Calculated properties

Task: estimate the MS0 result for Co₃Pt₂Al (P4/mmm).
Answer: calculated band gap 0.00 eV

Task: estimate the r²SCAN result for a Ti₅MoMn₆(001) slab (Immm) (thickness t = 12.5 Å) (remark: doubtful).
Answer: calculated band gap 0.00 eV

Task: estimate the r²SCAN result for Zr₄CN₂ (Imma).
Answer: calculated band gap 0.00 eV

Task: estimate the CAM-B3LYP result for RbMgBi (P4/nmm).
Answer: calculated band gap 3.13 eV